First-principles data

Experimentally, unstrained ScN (rock-salt, Fm-3m) has a smallest direct gap of 2.1 eV. HSE06 predicts that rock-salt ScN (space group Fm-3m, no. 225) (+1.5% biaxial strain in the (110) plane) has a calculated smallest direct gap of 1.911 eV, an E_strain of 7.895 meV per atom and a direction-averaged in-plane stress σip (positive for tension) of 7.287 GPa. GGA-PBEsol predicts that CdMn3Ge2 (space group P6/mmm, no. 191) (remark: without LO-TO splitting) has a highest optical phonon frequency at Γ of 334 cm-1. r2SCAN+D3(BJ) predicts that SnPt4S7Se3 (space group P3m1) (at 6 GPa) has a mean density of states in a window of roughly ±0.4 eV centred on EF of 0.133 states/eV per atom. r2SCAN+rVV10 predicts that orthorhombic Al6Mn has a mean density of states in a window of roughly ±0.4 eV centred on EF of 0.312 states/eV per atom. r²SCAN gives ZrSiC2 (space group Pmc2_1, no. 26) an atomic volume of 13 A^3/atom. When unstrained HgO (montroydite, Pnma) is measured, the band gap is 1.9 eV. GGA-PBEsol gives HgO (space group R3m, no. 160) (on the lattice of CdO) a calculated band gap Eg of 0.0 eV. SCAN gives Al5CuFeLa (space group Imm2, no. 44) (+6.75% shear strain between [001] and [010]) a mean density of states in a window of roughly ±0.2 eV centred on EF of 0.482 states/eV per atom. PET-OMat-S (machine-learned potential) predicts that GaLiRu4Ge2 (space group P4/mmm, no. 123) has a formation enthalpy of -0.2 eV per atom. PET-OMat-S (machine-learned potential) predicts that Mo2LaSiGeC (space group P4mm, no. 99) has a lowest optical phonon frequency at Γ (imaginary shown as negative) of 117.2 cm-1. MACE-MPA-0 (machine-learned potential) gives AgFe2La2 (space group Cmmm, no. 65) a formation enthalpy of 0.0 eV per atom. PET-MAD-S 1.6 (machine-learned potential) predicts that In5N2PAs2 (space group R3m) has a VRH shear modulus G of 31.75 GPa, a polycrystalline Young's modulus (Hill) of 83.76 GPa, an elastic tensor component C11 of 120.3 GPa, an elastic tensor component C12 of 51.70 GPa, an elastic tensor component C13 of 49.28 GPa and an elastic tensor component C33 of 156.6 GPa. HSEsol predicts that CdSbO2F (space group P2_1/m, no. 11) has a calculated smallest direct gap of 3.060 eV. HSE06 predicts that Ag4Pt5Rh (space group P4/mmm, no. 123) has a formation enthalpy of 0.0 eV per atom. r²SCAN gives Pb2CdSnTe4 (space group Imma) (Imma order with 62% unlike pairs) (remark: doubtful) a mean density of states in a window of roughly ±0.4 eV centred on EF of 0.074 states/eV per atom. LDA gives AuCa4O5 (space group I4/m, no. 87) (remark: doubtful: it includes the strain energy of another functional's geometry) a formation enthalpy of -2.8 eV per atom. optPBE-vdW predicts that NbAlO4 (space group P2_12_12, no. 18) (+1% biaxial strain in the (100) plane) has an atomic volume of 11 A^3/atom. r²SCAN gives In4NPSb2 (space group R3m, no. 160) (+1.5% biaxial strain in the (0001) plane) a mean density of states in a window of roughly ±0.2 eV centred on EF of 0.115 states/eV per atom, an E_strain of 3.309 meV per atom and a direction-averaged in-plane stress σip (positive for tension) of 1.397 GPa. GGA-PBEsol predicts that Sr2GeO2S2 (space group C2/m, no. 12) has an atomic volume of 18 A^3/atom. LDA gives L11 PtCu (space group R-3m) a mean density of states in a window of roughly ±0.2 eV centred on EF of 0.437 states/eV per atom, a mean Fermi velocity ⟨vF⟩ of 7.228 10⁵ m/s, a VRH shear modulus G of 95.60 GPa, a polycrystalline Young's modulus (Hill) of 254.8 GPa, an elastic tensor component C11 of 454.2 GPa and an elastic tensor component C12 of 185.5 GPa. SCAN gives AuZrP2 (space group P4/nmm) (remark: doubtful: it includes the strain energy of another functional's geometry) a formation enthalpy of -0.6 eV per atom. HSE06 predicts that In4AgCuAu2Te8 (space group Amm2, no. 38) (+1% biaxial strain in the (001) plane) has a calculated band gap Eg of 0.3 eV. GLLB-SC gives Ca2SnSiP4 (space group I-4) (on the lattice of Cd2SnSiP4) (remark: doubtful) a direction-averaged hole mass mh (harmonic mean) of 1.849 m_0. r²SCAN predicts that HfPbSe3 (space group Amm2, no. 38) has a direction-averaged hole mass mh (harmonic mean) of 0.512 m_0 and a median optical transition energy of 3.411 eV. MACE-MPA-0 (machine-learned potential) gives Cu2CaO2 (space group I4_1/amd, no. 141) an atomic volume of 14 A^3/atom.